Computed values

At the GLLB-SC level, rock-salt MgS (Fm-3m) (+1% biaxial strain in the (001) plane) shows a mean electron effective mass of 0.40 electron masses.

At the DFT-PBE level, TiNbC (P3m1) shows a lattice constant a of 3.087 Å, a lattice constant c of 4.941 Å, a density of 6.222 g/cm³, a mean distance to the nearest neighbour of 2.153 Å, a shortest distance from C to its first shell of neighbours of 2.137 Å and a longest distance from C to its first shell of neighbours of 2.186 Å.

According to DFT (LDA), K2CdF2Cl2 (P4/mmm) has a lowest optical phonon at the zone centre (negative if imaginary) of 32.64 cm⁻¹.

At the RPBE level, Pd shows a density of states within about 0.2 eV of the Fermi level of 2.311 states/eV per atom, a mean Fermi velocity of 2.643 10⁵ m/s, a shear modulus (Hill average) of 38.69 GPa, a Young's modulus (Hill average) of 106.8 GPa, an elastic constant C11 of 176.8 GPa and an elastic constant C12 of 133.4 GPa. When it is measured, the shear modulus is 43 GPa (polycrystal, 298 K, coarse-grained, ultrasonic), the Young's modulus is 117 GPa (99.5% purity), the C11 is 224.5 GPa (single crystal) and the C12 is 173 GPa (fcc).

At the HSE03 level, In4GaAlAs6 (P3m1) shows a theoretical smallest direct gap of 0.411 eV.

According to DFT-PBE, Ca2CrO2Cl2 (I4/mmm) (remark: not the ground state) has a hole mass (harmonic mean over directions) of 1.986 m_e and a largest spin moment on one atom of 3.400 μB.

According to DFT-PBE, ZrTa4C5 (C2/m) (under biaxial strain of -2.4% in the (001) plane) has a density of states within about 0.2 eV of the Fermi level of 0.289 states/eV per atom, an energy relative to the unstrained cell of 30.09 meV/atom and a mean in-plane stress, positive in tension of -17.89 GPa.

At the DFT-PBE level, Li2TaNbO6 (C2) shows a volume of 12.5 Å³ per atom.

At the SevenNet-0 (machine-learned potential) level, RbKAl2H8 (Cmmm) (remark: doubtful) shows a formation energy of -0.20 eV per atom.

According to GFN1-xTB (tight binding), Sn3Si5 (C2/c) (-3.6% uniaxial strain along [100]) has a volume of 25.2 Å³ per atom.

According to PBE+D3(BJ), Ba2AlNbO6 (Fm-3m) has a bulk modulus of 166 GPa.

According to MACE-MPA-0 (machine-learned potential), ZrHf2C2N (P3m1) has a volume of 12.4 Å³ per atom.